| Crystal | Case | Functional | Remark | ΔE_diss(0 K) [eV] |
|---|---|---|---|---|
| O atom loss from gas-phase AsO2(OH)⁻ to give AsO(OH)⁻ | - | ωB97M-V//ωB97X-D3(BJ) | not checked against measurements | 4.24 |
| the gas-phase dissociation CHF=CF⁺ → C2HF + F⁺ | parent molecule: 1,2-difluorovinyl radical | ωB97M-V//ωB97X-D3(BJ) | not checked against measurements; a ground state's spin is unsure | 10.18 |
| gas-phase reaction Zn(SiH3)2⁻ → Zn(SiH3) + SiH3⁻ | - | ωB97M-V//ωB97X-D3(BJ) | not checked against measurements | 1.86 |
| gas-phase dissociation ClO2F⁻ (much stretched) → ClOF⁻ + O | - | ωB97M-V//ωB97X-D3(BJ) | not checked against measurements | 2.34 |
| fragmentation [MoF]⁺ → [Mo]⁺ + F (gas phase) | - | ωB97M-V//ωB97X-D3(BJ) | not checked against measurements | 3.91 |
| the gas-phase dissociation PtBr2(CO)2⁺ → PtBr(CO)2 + Br⁺ | - | ωB97M-V//ωB97X-D3(BJ) | not checked against measurements | 5.31 |
| gas-phase dissociation SnF4(py)⁺ (in loosely held pieces) → SnF4 + pyridine⁺ | py: pyridine | ωB97M-V//ωB97X-D3(BJ) | not checked against measurements | 0.22 |
| unimolecular decomposition of the free SiFBr2 cation to Br + SiFBr⁺ | - | ωB97M-V//ωB97X-D3(BJ) | not checked against measurements | 3.91 |
| gas-phase dissociation AlMe2Ph⁻ → AlMe2⁻ + Ph | - | ωB97M-V//ωB97X-D3(BJ) | not checked against measurements | 3.22 |
| the gas-phase dissociation GeH3(SH)⁺ → GeH2(SH) + H⁺ | - | ωB97M-V//ωB97X-D3(BJ) | not checked against measurements | 7.45 |
| gas-phase dissociation Hf(NEt2)⁺ → Hf + NEt2⁺ (rearranged) | - | ωB97M-V//ωB97X-D3(BJ) | not checked against measurements; an atom's spin-orbit lowering may be too small | 3.16 |
| gas-phase dissociation tBu-dad⁻ → (CH3)3CNCH⁻ + (CH3)3CNCH | parent molecule: 1,4-di-tert-butyl-1,4-diazabutadiene | ωB97M-V//ωB97X-D3(BJ) | not checked against measurements | 3.37 |
| gas-phase dissociation TaMeCl3⁺ → TaMeCl2⁺ + Cl | - | ωB97M-V//ωB97X-D3(BJ) | not checked against measurements | 4.90 |
| gas-phase reaction Sn(SiCl3)Cl3⁻ → SnCl3 + SiCl3⁻ | - | ωB97M-V//ωB97X-D3(BJ) | not checked against measurements | 1.93 |
| gas-phase dissociation GeH2(PMe3)⁻ (in loosely held pieces) → GeH(PMe3)⁻ + H | - | ωB97M-V//ωB97X-D3(BJ) | not checked against measurements; the ion is at best metastable; a dipole-bound anion wouldn't show in this basis | 2.51 |
| the gas-phase dissociation LuMe⁺ → Lu + CH3⁺ | - | ωB97M-V//ωB97X-D3(BJ) | not checked against measurements; an atom's spin-orbit lowering may be too small | 6.32 |
| gas-phase dissociation HfF2(NMe2)2⁺ → HfF(NMe2)2 + F⁺ | - | ωB97M-V//ωB97X-D3(BJ) | not checked against measurements | 16.68 |
| gas-phase dissociation RhMeCl⁻ → RhCl⁻ + CH3 | - | ωB97M-V//ωB97X-D3(BJ) | not checked against measurements; spin-contaminated | 2.68 |
| Cl atom loss from gas-phase MoCl3I⁻ to give MoCl2I⁻ | - | ωB97M-V//ωB97X-D3(BJ) | not checked against measurements | 3.63 |
| anion dissociation (GaCl(OH)2⁻ → Ga(OH)2 + Cl⁻, gas phase) | - | ωB97M-V//ωB97X-D3(BJ) | not checked against measurements | 1.74 |
| the gas-phase dissociation PtI4⁺ (rearranged) → PtI3 + I⁺ | - | ωB97M-V//ωB97X-D3(BJ) | not checked against measurements; includes a large, rough spin-orbit shift | 3.28 |
| unimolecular decomposition of the free InClI2 cation to I + InClI⁺ | - | ωB97M-V//ωB97X-D3(BJ) | not checked against measurements | 0.70 |
| loss of Br⁺ from gas-phase HfCl3Br⁺ leaving neutral HfCl3 | - | ωB97M-V//ωB97X-D3(BJ) | not checked against measurements | 5.28 |
| gas-phase dissociation Ir(Me-amd)(C2H4)⁻ → Ir(Me-amd)⁻ (rearranged) + C2H4 | Me-amd: N,N'-dimethylacetamidinato | ωB97M-V//ωB97X-D3(BJ) | not checked against measurements; includes a large, rough spin-orbit shift | 2.70 |
| the gas-phase dissociation WOCl⁺ → WCl + O⁺ | - | ωB97M-V//ωB97X-D3(BJ) | not checked against measurements | 12.71 |
| the gas-phase dissociation AlH(NCO)⁺ → AlH + NCO⁺ | - | ωB97M-V//ωB97X-D3(BJ) | not checked against measurements | 8.16 |
| the gas-phase dissociation Rh(O2CH)2⁺ → Rh(O2CH) + O2CH⁺ (rearranged) | - | ωB97M-V//ωB97X-D3(BJ) | not checked against measurements; a ground state's spin is unsure | 2.06 |
| gas-phase dissociation TiCl(OEt)⁺ → Ti(OEt) + Cl⁺ | - | ωB97M-V//ωB97X-D3(BJ) | not checked against measurements; a ground state's spin is unsure | 11.22 |
| gas-phase dissociation InF3(thf)⁻ (in loosely held pieces) → InF2(thf) + F⁻ | thf: tetrahydrofuran | ωB97M-V//ωB97X-D3(BJ) | not checked against measurements | 2.92 |
| gas-phase dissociation Rh(CNMe)⁺ → Rh⁺ + CNMe | CNMe: methyl isocyanide | ωB97M-V//ωB97X-D3(BJ) | not checked against measurements; unsure, as CCSD(T) disagrees; an atom's spin-orbit lowering may be too small | 2.81 |
| gas-phase fragmentation of the Bi(NH2)2⁻ anion to Bi(NH2)⁻ and neutral NH2 | - | ωB97M-V//ωB97X-D3(BJ) | not checked against measurements | 2.11 |
| the gas-phase dissociation Si(allyl)Cl3⁺ → SiCl3 + allyl⁺ | - | ωB97M-V//ωB97X-D3(BJ) | not checked against measurements | 2.20 |